Computed values

Formula & System & Method & Remark & Harmonic vibrational wavenumber ν̃ [cm^-1] & Harmonic frequency ω of the deuterated analog (D for H) [cm^-1] \\
\hline
α-cristobalite SiO2(101) with 2.4 OSiMe3 and 2.4 OH per nm² & band of the Si-O stretch of O bonded to Hf and Si (mixed with the Hf-O stretch of O bonded to Hf and Si; one mode per cell) at the reacting site after the step O-H* + HfCl4 → O-HfCl3* + HCl, 1.6 nm² cell & r²SCAN+rVV10 & such values missed their lab check in r2SCAN+rVV10; one of several forms of this termination; the product may have lower forms & 977 & 979 \\